Calculated properties

According to PBEsol, orthorhombic InN4Sc3 (Cmmm) (+2.4% biaxial strain in the (001) plane) has a mean electron mass of 0.27 m_e.
At the LDA level, trigonal Al4SSeTe2 (P3m1) shows a mean electron mass of 0.42 m_e.
At the PBE level, trigonal CsLiOS (P3m1) shows a mean electron mass of 0.66 m_e.
According to RPBE, rhombohedral CdO6Sn2Zn (R3) (+2.25% uniaxial strain along [0001]) has a mean electron mass of 0.19 m_e.
According to RPBE, orthorhombic NbO8TaTl6 (Amm2) has a mean electron mass of 0.63 m_e.
According to PBE, rhombohedral BiLi2NbO6 (R-3) (+0.75% biaxial strain in the (0001) plane) has a mean electron mass of 0.74 m_e.
According to PBEsol, monoclinic GeMg2N4Si (Pc) has a mean electron mass of 0.30 m_e.
According to PBE, Rb3Au3Sb2 (R-3m) (-2.25% uniaxial strain along [0001], other dimensions held) (remark: doubtful) has a mean electron mass of 0.37 m_e.
At the PBEsol level, Cd4ZnS3Se2 (R3m) shows a mean electron mass of 0.08 m_e.
According to optB88-vdW, rhombohedral GeLi2MoO6 (R-3) (remark: doubtful) has a mean electron mass of 1.27 m_e.
According to r2SCAN, orthorhombic O6Si2Zr (C222) (at 4.5 GPa) has a mean electron mass of 0.58 m_e.
At the LDA level, orthorhombic BiLiSe6Zr2 (Pmm2) (at 0.5 GPa) (remark: doubtful: the gap is so narrow that the bands may be inverted) shows a mean electron mass of 0.59 m_e.
At the GFN1-xTB (tight binding) level, trigonal Mo2S3Se (P-3m1) (+2% biaxial strain in the (0001) plane) (remark: doubtful: it relaxed to a cell whose proportions differ from the given one's by over 8%) shows a mean electron mass of 0.85 m_e.
According to PBE, tetragonal BiNaSSe (I41md) has a mean electron mass of 0.12 m_e.
At the WC level, tetragonal F6KSb (P42/mcm) (at 5 GPa) shows a mean electron mass of 1.00 m_e.
According to LDA, trigonal MoSe4W (P-3m1) (at 1.5 GPa) has a mean electron mass of 0.51 m_e.
At the PBEsol level, triclinic AlGa2O6Sc (P1) shows a mean electron mass of 0.35 m_e.
According to PBEsol, Zn3SeTe2 (I-4m2) (+2.4% uniaxial strain along [001], other dimensions held) has a mean electron mass of 0.08 m_e.
At the PBEsol level, hexagonal LiNbO2 (P63/mmc) (remark: doubtful) shows a mean electron mass of 1.69 m_e.
According to PBE, hexagonal WO3 (P6/mmm) (+4.5% shear strain between [11-20] and [1-100]) has a mean electron mass of 0.25 m_e. As measured, unstrained WO3 (P21/c) has an electron mass of 0.9 m_e (298 K, approximate value).
At the vdW-DF-C09 level, orthorhombic BInN2 (Amm2) shows a mean electron mass of 0.45 m_e.
According to non-SCC DFTB+LJ (tight binding), h-BN (P63/mmc) (-1.2% biaxial strain in the (0001) plane) has a mean electron mass of 0.55 m_e.
At the PBEsol level, cubic KO3Ta (-2.4% biaxial strain in the (001) plane) shows a mean electron mass of 0.38 m_e. In experiments on unstrained KO3Ta (perovskite, Pm-3m), the electron mass is 0.69 m_e.
According to LDA, SnSe (Cmcm) (on the lattice of PbSe) has a mean electron mass of 0.11 m_e.
According to PBEsol, rhombohedral CdPbSSe (R3m) (+1.5% biaxial strain in the (11-20) plane) has a mean electron mass of 0.21 m_e.
At the GLLB-SC level, monoclinic SSeSn (Cc) (+1.6% uniaxial strain along [010]) shows a mean electron mass of 0.36 m_e.
According to r2SCAN, monoclinic Al3N6Sc2Y (C2/m) (+1% biaxial strain in the (001) plane) has a mean electron mass of 0.39 m_e.
At the PBE level, orthorhombic Cd2HgMgSe4 (Pmm2) (-3% uniaxial strain along [010]) shows a mean electron mass of 0.06 m_e.
At the r2SCAN level, monoclinic Al2InN4Sc (P2/m) (+2.4% uniaxial strain along [001], other dimensions held) (remark: doubtful) shows a mean electron mass of 0.59 m_e.
According to BLYP, orthorhombic HfO8Zr3 (Immm) (remark: doubtful) has a mean electron mass of 0.87 m_e.
According to SCAN, an isolated sheet of Pt2S2Se4Ti (+1% uniaxial strain along a shortest lattice vector) (remark: doubtful) has a mean electron mass of 1.13 m_e.
According to LDA, monoclinic CdO2Sn (Cm) has a mean electron mass of 0.18 m_e.